Q: What does PBEsol+DMFT at 600 K with a fixed double counting, paramagnetic give for Ti5NbC5 (space group Cm) (double counting: fixed, bands: pbesol, kelvin: 600)?
A: The paramagnet's gap by DMFT is 0.0 eV, the mass enhancement by DMFT is 1.10, the electronic heat capacity coefficient γ by DMFT, per formula unit is 9.7 mJ/(mol K²), the paramagnet's largest lasting local moment along one axis by DMFT is 0.05 μB and the largest instantaneous local moment along one axis by DMFT is 1.65 μB.

Task: estimate the PBEsol+DMFT at 600 K with a fixed double counting, paramagnetic result for FeV2S4 (space group C2/m).
Answer: paramagnet's gap by DMFT 0.0 eV, largest instantaneous local moment along one axis by DMFT 3.04 μB and paramagnet's largest lasting local moment along one axis by DMFT 2.90 μB

Task: estimate the r2SCAN+DMFT at 600 K with a fixed double counting, paramagnetic result for Hf2Fe7 (space group C2/m).
Answer: paramagnet's gap by DMFT 0.0 eV, largest instantaneous local moment along one axis by DMFT 2.16 μB and paramagnet's largest lasting local moment along one axis by DMFT 1.32 μB

Q: What does r2SCAN+DMFT at 600 K with a fixed double counting, paramagnetic give for Fe5AlSi4 (space group P4/mmm)?
A: The paramagnet's gap by DMFT is 0.0 eV, the mass enhancement by DMFT is 1.20, the electronic heat capacity coefficient γ by DMFT, per formula unit is 4.3 mJ/(mol K²), the instantaneous local moment by DMFT is 1.516 μB and the lasting local moment by DMFT is 0.01 μB.

Task: estimate the PBEsol+DMFT at 600 K with a fixed double counting, paramagnetic result for Fe5Co4 (space group I4/mmm).
Answer: paramagnet's gap by DMFT 0.0 eV, largest instantaneous local moment along one axis by DMFT 2.61 μB and paramagnet's largest lasting local moment along one axis by DMFT 2.28 μB

Q: What does r2SCAN+DMFT at 600 K with a fixed double counting, paramagnetic give for Co4ZnSi3 (space group R3)?
A: The paramagnet's gap by DMFT is 0.0 eV, the mass enhancement by DMFT is 1.43, the electronic heat capacity coefficient γ by DMFT, per formula unit is 24.8 mJ/(mol K²), the largest instantaneous local moment along one axis by DMFT is 1.31 μB and the paramagnet's largest lasting local moment along one axis by DMFT is 0.22 μB.

Task: estimate the r2SCAN+DMFT at 600 K with a fixed double counting, paramagnetic result for Y2OsGa3 (space group Cm) (double counting: fixed, bands: r2scan, kelvin: 600).
Answer: paramagnet's gap by DMFT 0.0 eV, mass enhancement by DMFT 1.05, electronic heat capacity coefficient γ by DMFT, per formula unit 8.5 mJ/(mol K²), paramagnet's largest lasting local moment along one axis by DMFT 0.08 μB and largest instantaneous local moment along one axis by DMFT 1.54 μB

Task: estimate the PBEsol+DMFT at 300 K with a fixed double counting, paramagnetic result for Co21Sn2B6 (space group Fm-3m) (double counting: fixed, bands: pbesol, kelvin: 300).
Answer: paramagnet's gap by DMFT 0.0 eV, mass enhancement by DMFT 1.88, electronic heat capacity coefficient γ by DMFT, per formula unit 281.7 mJ/(mol K²), paramagnet's largest lasting local moment along one axis by DMFT 0.42 μB and largest instantaneous local moment along one axis by DMFT 1.64 μB